Calculated properties

DFT-PBEsol predicts that AgBC4PN3 (R3m) (remark: doubtful: the cell and its end members may not have kept one structure) has an energy of mixing from AgBC4N4 and AgBC4P4 in the P-43m structure of -27.36 meV/atom.